Calculated properties

* Fe₂PdNi₂ in #127: r²SCAN theoretical band gap 0.00 eV
* MgPbS₂ (100) surface in #12, film 5.6 angstroms in thickness: mBEEF E_vac − E_CBM 2.84 eV
* CoCu7 in P2/m, Fe substituting for Cu (site 4 of 5), 1 in 28: r²SCAN density of states within about 0.4 eV of the Fermi energy 0.415 states/eV per atom, electron spin polarization in an energy window around E_F -33.17 %, net magnetic moment of the simulation cell (spin only) 10.16 μB, maximum spin magnetic moment on a single atom 3.089 μB
* AgTeI (010) surface in #12, film 8.4 angstroms in thickness: GGA-PBEsol avg. NN distance r_NN 2.685 Å, vertical distance between the film's topmost and bottommost nuclei 6.571 Å, minimum interatomic distance 2.613 Å
* CaLaAgTe₃ in #11: SevenNet-l3i5+D3(BJ) (machine-learned potential) volume per atom 29.9 Å³ per atom
* MnSnNi₆ in #225: PET-OMat-S (machine-learned potential) bulk modulus 167 GPa
* PbMnBr4 in P2/m, sheet, 1 layer: r²SCAN+D3(BJ) maximum spin magnetic moment on a single atom 4.627 μB
* HfSn₃S₂Se₆ in #6, I_S (next to 1 Hf and 2 Sn), 1 out of 4: r²SCAN+rVV10 theoretical HOMO-LUMO energy gap ΔE_HL 0.000 eV
* Mo₂GaC MAX phase in #194: HSE12s density of states within about 0.4 eV of the Fermi energy 0.450 states/eV per atom
* Ag₄Al₇ in #1, neutral v_Ag (site 4 of 4), Al-rich limit, 33-atom supercell: r²SCAN+rVV10 (remark: doubtful: it includes the strain energy of another functional's geometry) defect formation energy 0.73 eV
* CaAg₂ in #74, Hf_Ca, 1 out of 8: GGA-PBEsol (remark: doubtful) substitution energy 1.83 eV
* MgCoCuO₃ in #31: HSE06 (remark: doubtful: it includes the strain energy of another functional's geometry) ΔE_f -1.61 eV per atom
* Sr₂TiO₃F₂ (100) surface in #129, film 9.4 angstroms in thickness: r²SCAN+D3(BJ) surface energy per unit area 0.96 J m⁻²
* ZnN₆ in #1, C_N (site 5 of 8), 1 out of 24: HSE06 lattice constant a 5.793 Å, unit-cell edge length b 6.264 Å, lattice parameter c 7.347 Å, avg. dopant–NN distance 1.186 Å, relative change in volume per atom 1.631 %
* MgZnTe2, (110) film, about 11 Å thick, with Se for the outermost Te: GGA-PBEsol avg. NN distance r_NN 2.540 Å, out-of-plane distance between the outermost atoms 8.746 Å, separation between a replacement atom and the closest atom in the rest of the thin film 2.408 Å
* tetragonal TaNi₃ (100) surface, film 7.2 angstroms in thickness: EAM (force field) surface energy per unit area 2.13 J m⁻²
* LaIrRhO₆ in #149: MACE-MPA-0 (machine-learned potential) (remark: not the ground state) bulk modulus 131 GPa
* Hf₃Zr₂S₈Te₂ in #8, atomically thin sheet, 1 ML: HSE12 theoretical minimum direct band gap 0.947 eV
* Sr₃Pt in #182: HSE06 (remark: doubtful: the average over energy may be far from the value at the Fermi level itself, and can even change the other way) density of states within about 0.4 eV of the Fermi energy 0.533 states/eV per atom
* Sr2Mn3As2O2 in I4/mmm, (100) surface, 3.9 Å film: HSE06 magnetization M 1.47 μB per atom
* V5Ga2C3 in R-3m: BEEF-vdW density of states within about 0.4 eV of the Fermi energy 0.575 states/eV per atom
* Sc₄GeO₈ in #12, neutral v_Sc (4-fold site), 26-atom supercell, elemental reference states: r²SCAN+D3(BJ)-ATM (remark: doubtful: it includes the strain energy of another functional's geometry) defect formation energy 13.24 eV
* TiPt₂S₅Se in #156, I_Se, 1 out of 4: PET-OMat-S+D3(BJ) (machine-learned potential) substitution energy -0.05 eV
* CrPd₅Au₆ (001) surface in #71, film 6.0 angstroms in thickness: GGA-PBEsol (remark: not the ground state) magnetization M 0.28 μB per atom